First-principles data

| Compound | Symmetry | System | Functional | Remark | Surface energy [J/m²] |
|---|---|---|---|---|---|
| Cd1 Pb3 S2 Se2 | R3̄m | (112̄0)-oriented surface, t_film = 10.4 Å | HISS+SOC | doubtful: it includes the strain energy of another functional's geometry | 0.3 |
| Cu2 Ru3 Ta1 Ti4 | R3m | (112̄0)-oriented surface, t_film = 8.7 Å | r2SCAN | - | 2.2 |
| BaZnSe2 | Pnma | (001) surface, 7.6 Å film | r2SCAN | - | 0.5 |
| potassium lanthanum sulfide (KLaS₂) | R3̄m | (112̄0)-oriented surface, t_film = 12.7 Å | PBEsol | - | 0.7 |
| N2 O1 Zr2 | I4/mmm | (100)-oriented surface, t_film = 6.0 Å | PBEsol | - | 1.1 |
| LaBiO4 | C2/c | (001) surface, 4.1 Å film | PBEsol | - | 0.6 |
| Cd1 Hg2 Se2 Te1 | Cmc2₁ | (110)-oriented surface, t_film = 13.2 Å | sX-LDA | doubtful: it includes the strain energy of another functional's geometry | 0.3 |
| Ag4 Se5 Sn2 | R3̄m | (101̄1)-oriented surface, t_film = 7.2 Å | r²SCAN+D3(BJ)-ATM | - | 0.2 |
| Ga2Al3PAs4 | Imm2 | (010) surface, 8.0 Å film | LDA | doubtful: it includes the strain energy of another functional's geometry | 0.9 |
| IrBiO4 | P21/c | (001) surface, 11.0 Å film | N12 | doubtful: it includes the strain energy of another functional's geometry | 0.7 |
| Fe3 N2 | Pnma | (001)-oriented surface, t_film = 16.5 Å | r2SCAN | - | 1.7 |
| Ca3 Ir4 Sn4 | I4̄3m | (100)-oriented surface, t_film = 8.0 Å | SevenNet-l3i5 (machine-learned potential) | - | 0.9 |
| Ir1 La1 | P6₃/mmc | (101̄0)-oriented surface, t_film = 7.7 Å | r2SCAN | - | 1.0 |
| Mo6 Nb5 Ti1 | Immm | (001)-oriented surface, t_film = 13.5 Å | r2SCAN | - | 2.7 |
| Fe13Si2 | C2/m | (001) surface, 14.0 Å film | WC | doubtful: it includes the strain energy of another functional's geometry | 3.3 |
| Au1 Co2 Cu3 Sn6 | P312 | (112̄0)-oriented surface, t_film = 7.0 Å | PET-OMat-S (machine-learned potential) | - | 0.8 |